Simulation summary

formula; method; interfacial separation [angstrom]
Ag(111) on SrF2(110) (fluorite structure); r²SCAN+rVV10; 2.85